(La, Ta) co-doped monoclinic HfO2 (P21/c) with 6.25% La and 6.25% Ta on the cation sites, +2% biaxial strain relative to the polar phase's (001) plane, lowest-energy orientation for this phase, one Hf28La2Ta2O64 SQS cell | r2SCAN+rVV10 | mean Bader charge of La 2.14 e | mean Bader charge of Hf 2.72 e | mean Bader charge of Ta 3.03 e | mean Bader charge of O -1.35 e
antipolar Pbca Hf0.5Zr0.5O2 co-doped with 6.25% La and 6.25% Sc on the cation sublattice and charge-compensated by 3.12% vacancies on the O sublattice, fully relaxed Hf14Zr14La2Sc2O62 supercell, one special quasi-random structure | r2SCAN+rVV10 | mean Bader charge of La 2.12 e | mean Bader charge of Hf 2.71 e | mean Bader charge of Zr 2.68 e | mean Bader charge of Sc 2.14 e | mean Bader charge of O -1.36 e
antipolar orthorhombic (Pbca) ZrO2 with La on 3.12% of the cation sites, Gd on 3.12% of the cation sites and compensating vacancies on 1.56% of the O sites, stress-free, one quasi-random Zr30LaGdO63 cell | r2SCAN+rVV10 | mean Bader charge of La 2.12 e | mean Bader charge of Zr 2.68 e | mean Bader charge of Gd 2.21 e | mean Bader charge of O -1.35 e
HfO2:La (Pca2₁, 6.25% cation-site substitution, 1.56% of O sites vacant for charge balance), (001) growth plane, +1% biaxial strain, disorder represented by a single quasi-random Hf30La2O63 supercell | r2SCAN+rVV10 | mean Bader charge of La 2.14 e | mean Bader charge of Hf 2.73 e | mean Bader charge of O -1.37 e
O-deficient, La-doped monoclinic ZrO2 (P21/c), 6.25% of cation sites holding La and 1.56% of O sites empty for charge neutrality, -3% biaxial strain relative to the polar phase's (001) plane, lowest-energy orientation for this phase, one Zr30La2O63 SQS cell | r2SCAN+rVV10 | mean Bader charge of La 2.12 e | mean Bader charge of Zr 2.67 e | mean Bader charge of O -1.34 e
(La, Mo) co-doped monoclinic HfO2 (P21/c) with 6.25% La and 3.12% Mo on the cation sites, fully relaxed Hf29La2MoO64 supercell, one special quasi-random structure | r2SCAN+rVV10 | mean Bader charge of La 2.14 e | mean Bader charge of Hf 2.72 e | mean Bader charge of Mo 2.84 e | mean Bader charge of O -1.34 e
(La, Ta) co-doped monoclinic Hf0.5Zr0.5O2 (P21/c) with 6.25% La and 6.25% Ta on the cation sites, fully relaxed Hf14Zr14La2Ta2O64 supercell, one special quasi-random structure | r2SCAN+rVV10 | mean Bader charge of La 2.14 e | mean Bader charge of Hf 2.72 e | mean Bader charge of Zr 2.68 e | mean Bader charge of Ta 3.03 e | mean Bader charge of O -1.34 e
ZrO2:La (Pca2₁, 12.5% cation-site substitution, 3.12% of O sites vacant for charge balance), fully relaxed Zr28La4O62 supercell, one special quasi-random structure | r2SCAN+rVV10 (remark: the polar phase is strongly distorted) | mean Bader charge of La 2.15 e | mean Bader charge of Zr 2.68 e | mean Bader charge of O -1.35 e
(La, Ta) co-doped monoclinic ZrO2 (P21/c) with 3.12% La and 3.12% Ta on the cation sites, fully relaxed Zr30LaTaO64 supercell, one special quasi-random structure | r2SCAN+rVV10 | mean Bader charge of La 2.14 e | mean Bader charge of Zr 2.68 e | mean Bader charge of Ta 3.03 e | mean Bader charge of O -1.34 e
non-polar orthorhombic (Pbcn) HfO2 with La on 3.12% of the cation sites and F on 1.56% of the anion sites, stress-free, one quasi-random Hf31LaO63F cell | r2SCAN+rVV10 | mean Bader charge of La 2.19 e | mean Bader charge of Hf 2.74 e | mean Bader charge of O -1.37 e | mean Bader charge of F -0.81 e
antipolar Pbca ZrO2 co-doped with 12.5% La and 6.25% Ge on the cation sublattice and charge-compensated by 3.12% vacancies on the O sublattice, fully relaxed Zr26La4Ge2O62 supercell, one special quasi-random structure | r2SCAN+rVV10 (remark: the antipolar phase is strongly distorted) | mean Bader charge of La 2.15 e | mean Bader charge of Zr 2.68 e | mean Bader charge of Ge 2.49 e | mean Bader charge of O -1.34 e
monoclinic (P21/c) HfO2 with La on 6.25% of the cation sites, Y on 6.25% of the cation sites and compensating vacancies on 3.12% of the O sites, stress-free, one quasi-random Hf28La2Y2O62 cell | r2SCAN+rVV10 | mean Bader charge of La 2.14 e | mean Bader charge of Hf 2.71 e | mean Bader charge of Y 2.25 e | mean Bader charge of O -1.37 e
polar orthorhombic (Pca21) ZrO2 with La on 6.25% of the cation sites, Y on 6.25% of the cation sites and compensating vacancies on 3.12% of the O sites, stress-free, one quasi-random Zr28La2Y2O62 cell | r2SCAN+rVV10 (remark: the polar phase is strongly distorted) | mean Bader charge of La 2.15 e | mean Bader charge of Zr 2.68 e | mean Bader charge of Y 2.25 e | mean Bader charge of O -1.35 e